formula  symmetry  case  theory  result
CaNi4Si6  I-42m  -  GGA-PBEsol  average volume per atom 14 Å^3/atom
NaAlP2Se6  -  substitutional arsenic impurity at the phosphorus site in a sheet, 12.5% As  HSE  calculated largest gap near EF 3.003 eV; calculated gap between the highest occupied and lowest unoccupied levels 3.003 eV